First-principles data

pristine anatase TiO2(101), surface Ti atom (bonded to 4 O, and to N of the adsorbate; 0.9 Å below the adsorbate-free surface's top heavy atom) beside the adsorbed product of the step Hf(NMe2)3* → Hf(NMe2)2* + NMe2* (earlier: Hf(NMe2)4 dissociates at its bond to NMe2), coverage 0.86 per nm² by r2SCAN ΔSCF on r2SCAN+rVV10 geometries (remark: its lab check passed, but had no case like this; its calibration, in a metal, may not carry over; the product may have lower forms; less sure, as electrons probably drifted into a level that the hole pulls down; less sure for a transition metal in a compound) → Ti 2p3/2 core ionization energy (relative to the vacuum level of the surface with no adsorbate, calibrated using one experimental peak) 462.55 eV
clean TiN(100) surface, surface Ti atom (bonded to 5 N, and to Cl of the adsorbate; level with the adsorbate-free surface's top heavy atom; one of 3 alike) beside intact adsorbed InCl3, coverage 0.86 per nm² by RPBE ΔSCF on r2SCAN+rVV10 geometries (remark: its lab check passed, but had no case like this; partly dissociated, with a bond stretched by over 18%; its calibration, in a metal, may not carry over) → Ti 2p3/2 core-level binding energy relative to EF (calibrated against one experimental peak) 455.09 eV
bare, unpassivated (001) surface of the C54 polymorph of TiSi2, surface Ti atom (bonded to 7 Si, and to O and C of the adsorbate; level with the adsorbate-free surface's top heavy atom) beside reacted Mo(CO)6 (split into C6MoO5 (on Si and Ti) and O (on Si and Ti)), coverage 0.64 per nm² by RPBE ΔSCF on r2SCAN+rVV10 geometries (remark: its lab check passed, but had no case like this; the thin slab distorts; the surface is metastable, as it has a lower form; its calibration, in a metal, may not carry over; other products may be lower) → Ti 2p3/2 core-level binding energy relative to EF (calibrated against one experimental peak) 454.02 eV